DFT results

Crystal; Space group; Method; Lowest zone-center optical phonon frequency (negative if imaginary) [cm^-1]; Mean clamped-ion dielectric constant; Polarization-averaged long-wavelength refractive index
Cd3Se4Sn; I-42m; DFT-PBEsol; 32.04; 8.407; 2.900